First-principles data

crystal	method	optical trap energy of the first electron [eV]
vacancy on a fourfold site with Ti and Sc neighbors in polar-phase HfO$_2$ for Δμ(O) = −4.5 eV	VASP (HSE06 single points, Freysoldt)	3.51